Simulation summary

Q: What does HSE06-D3(BJ)//r2SCAN+rVV10 give for the reaction O-In(NMe2)2* + NH3 → O-In(NH2)(NMe2)* + HNMe2 (co-reactant's ligand exchange; following O-H* + In(NMe2)3 → O-In(NMe2)2* + HNMe2; the grafted In is bonded to one O and one OH of the surface) on low-cristobalite SiO2(101) carrying 4.9 single (Q³) SiOH groups per 100 Å² (in-plane supercell area of 1.63 nm²) (remark: the saddle covers only a later part of the step; the starting surface has a lower form)?
A: The computed band gap of the thin slab at the transition state (surface states included) is 4.47 eV.

Q: What does HSE06-D3(BJ)//r2SCAN+rVV10 give for the reaction SiH2(NEt2)2 → SiH2(NEt2)* + NEt2* (dissociative adsorption) on bare α-Al2O3(0001) (in-plane supercell area of 1.37 nm²)?
A: The computed thin-slab band gap with surface states for the starting surface is 6.16 eV, the energy of the slab's highest occupied state with respect to vacuum prior to reaction is -7.43 eV, the lowest unoccupied energy level of the starting slab with respect to vacuum is -1.27 eV and the computed thin-slab band gap including surface states with the products adsorbed is 3.25 eV.

Q: What does HSE06-D3(BJ)//r2SCAN+rVV10 give for the etch step (*Ge)(*GeH)2GeH + HF(g) + H2O(g) → (*GeH)2GeHF + *GeH + H2O(g) (HF breaking the Ge-Ge back bond, with H2O as the proton's relay) on hydrogen-terminated germanium (110) with one Ge-H bond per top-layer atom (simulation cell of 1.36 nm²) (remark: its k-points omit Γ, so the gap may be too wide)?
A: The computed electronic band gap of the thin slab prior to the step, with surface states included is 2.47 eV, the energy of the highest occupied state of the initial slab, referenced to vacuum is -5.15 eV, the pre-reaction lowest unoccupied energy level of the slab with respect to vacuum is -2.68 eV, the computed electronic gap of the thin product slab (surface states included, no gas-phase products present) is 2.48 eV, the highest occupied orbital energy ε_HOMO of the slab relative to E_vac (post-step, any volatile product removed) is -5.30 eV and the lowest unoccupied energy level of the slab relative to vacuum after the reaction step and removal of any gaseous product is -2.82 eV.

Task: estimate the HSE06-D3(BJ)//r2SCAN+rVV10 result for the reaction N2H4(g) → N2H3* + H* (dissociative adsorption; N2H3 goes to the Al atom and H to the N atom) at two bonded surface atoms (bare Al and bare N) on clean AlN(11-20) (1.07 nm² cell) (remark: its k-points omit Γ, so the gap may be too wide).
Answer: computed thin-slab band gap with surface states for the starting surface 4.75 eV, energy of the slab's highest occupied state with respect to vacuum prior to reaction -6.55 eV, lowest unoccupied energy level of the starting slab with respect to vacuum -1.80 eV, computed band gap of the thin slab at the transition state (surface states included) 4.48 eV and computed thin-slab band gap including surface states with the products adsorbed 4.35 eV

Task: estimate the HSE06-D3(BJ)//r2SCAN+rVV10 result for the etch step F2(g) → F (on a further H) + F (on a further Si), with the surface's Si-H parted, which frees HF (the first reaction of F2 near the Si-H end group's bond of (*Si)(*SiH)2SiH) on hydrogen-terminated silicon (110) with one Si-H bond per top-layer atom (simulation cell of 1.25 nm²) (remark: its k-points omit Γ, so the gap may be too wide).
Answer: computed electronic band gap of the thin slab prior to the step, with surface states included 2.51 eV, energy of the highest occupied state of the initial slab, referenced to vacuum -5.54 eV, pre-reaction lowest unoccupied energy level of the slab with respect to vacuum -3.03 eV and computed band gap of the thin slab with adsorbed products, including surface states 2.51 eV

Q: What does HSE06-D3(BJ)//r2SCAN+rVV10 give for the etch step (*N)2(*NH)SiF + HF(g) + NH3(g) → (*N)(*NH)SiF2 + *NH + NH3(g) (HF breaking the Si-N back bond (to *N), with NH3 as the proton's relay) on F/NH-terminated β-Si3N4(0001) (6.0 F/nm², 6.0 NH/nm²) (simulation cell of 1.50 nm²) (remark: one edge is a state of the slab's back; the product has a lower form)?
A: The computed electronic gap of the thin product slab (surface states included, no gas-phase products present) is 5.03 eV, the highest occupied orbital energy ε_HOMO of the slab relative to E_vac (post-step, any volatile product removed) is -6.92 eV and the lowest unoccupied energy level of the slab relative to vacuum after the reaction step and removal of any gaseous product is -1.89 eV.

Q: What does HSE06-D3(BJ)//r2SCAN+rVV10 give for the reaction BCl3 → BCl2* + Cl* (dissociative adsorption) on m-HfO2(-111) surface, adsorbate-free (in-plane supercell area of 1.31 nm²)?
A: The computed thin-slab band gap with surface states for the starting surface is 5.62 eV, the energy of the slab's highest occupied state with respect to vacuum prior to reaction is -7.55 eV, the lowest unoccupied energy level of the starting slab with respect to vacuum is -1.94 eV, the computed band gap of the thin slab at the transition state (surface states included) is 5.65 eV and the computed thin-slab band gap including surface states with the products adsorbed is 5.33 eV.

Task: estimate the HSE06-D3(BJ)//r2SCAN+rVV10 result for the etch step *Zn + *OH + HF(g) + HF(g) → *Zn-F + HF(g) + H2O(g) (HF turning OH into H2O, with a second HF as the proton's relay) on hydroxylated wurtzite ZnO(10-10), with 3.0 terminal OH, 3.0 bridging OH and 3.0 H2O per nm² (simulation cell of 1.34 nm²).
Answer: computed electronic band gap of the thin slab prior to the step, with surface states included 3.11 eV, energy of the highest occupied state of the initial slab, referenced to vacuum -6.80 eV, pre-reaction lowest unoccupied energy level of the slab with respect to vacuum -3.69 eV, computed electronic gap of the thin product slab (surface states included, no gas-phase products present) 3.11 eV, highest occupied orbital energy ε_HOMO of the slab relative to E_vac (post-step, any volatile product removed) -7.08 eV and lowest unoccupied energy level of the slab relative to vacuum after the reaction step and removal of any gaseous product -3.97 eV

Q: What does r2SCAN+rVV10 give for the etch step F2(g) → F (on a further Si) + F (on the site's own Si), with the surface's Ge-Si (the named bond) parted, and Ge-H formed (the first reaction of F2 near the Si-Ge back bond of (*Ge)2(*GeH)SiH) on hydrogen-passivated Si0.5Ge0.5(100)-2×1 surface with a single H bonded to every dimer atom (near the site: one Ge that starts bonded to Si at 2.39, Si at 2.40, Si at 2.44 and Ge at 2.45 Å, 1.22 nm² cell) (remark: its k-points omit Γ, so the gap may be too wide; one random arrangement of the alloy)?
A: The computed electronic band gap of the thin slab prior to the step, with surface states included is 1.68 eV and the computed band gap of the thin slab with adsorbed products, including surface states is 1.31 eV.

Q: What does r2SCAN+rVV10 give for the etch step (*C)3CH + NF2(g) → (*C)3C• + NHF2(g) (NF2• taking H) on diamond(111) with one H on each top C atom (simulation cell of 0.88 nm²) (remark: its k-points omit Γ, so the gap may be too wide)?
A: The computed electronic band gap of the thin slab prior to the step, with surface states included is 3.38 eV, the computed thin-slab band gap including surface states at the transition state is 1.07 eV and the computed electronic gap of the thin product slab (surface states included, no gas-phase products present) is 2.27 eV.

Task: estimate the HSE06-D3(BJ)//r2SCAN+rVV10 result for the etch step *SnF2 + HF(g) → *SnF2-F + H (on 1 O) (HF splitting its H-F bond; once the site has reacted with 2 HF) on pristine (110) facet of rutile-phase SnO2 (simulation cell of 1.29 nm²) (remark: sensitive to the slab's thickness).
Answer: computed electronic band gap of the thin slab prior to the step, with surface states included 2.41 eV, energy of the highest occupied state of the initial slab, referenced to vacuum -8.68 eV, pre-reaction lowest unoccupied energy level of the slab with respect to vacuum -6.27 eV, computed electronic gap of the thin product slab (surface states included, no gas-phase products present) 2.21 eV, highest occupied orbital energy ε_HOMO of the slab relative to E_vac (post-step, any volatile product removed) -8.62 eV and lowest unoccupied energy level of the slab relative to vacuum after the reaction step and removal of any gaseous product -6.41 eV

Q: What does r2SCAN+rVV10 give for the etch step SF4(g) → F (on 2 Ga) + SF3 (on 1 O) (SF4 breaking its S-F bond) on pristine β-Ga2O3(010) (simulation cell of 1.37 nm²) (remark: the surface is metastable, as it has a lower form)?
A: The computed electronic band gap of the thin slab prior to the step, with surface states included is 1.87 eV and the computed band gap of the thin slab with adsorbed products, including surface states is 1.89 eV.